Calculated properties

Task: estimate the r²SCAN+rVV10 result for MoO2Cl2 adsorbed on a full inhibitor layer of bis(dimethylamino)dimethylsilane (bound by SiMe2(NMe2)2 → SiC6H17N2* + ½ H2; 2.0 per nm²) on bare (110) face of molybdenum (1.54 nm² cell) (remark: the adsorbed precursor is ionized, so this holds only at about one per cell).
Answer: closest Mo···H contact, Mo of the molecule to H of an inhibitor 2.86 angstrom, precursor Mo height relative to the top of the undisturbed layer (highest heavy atom) 0.4 angstrom and net molecular charge in the adsorbed state (Bader partitioning) -0.83 e